1. orthorhombic IrS2 (Pnma, #62): DFT-LDA formation energy from the elements -0.56 eV atom⁻¹ [measured: formation enthalpy = -138 kJ/mol, or -0.4768 eV/atom]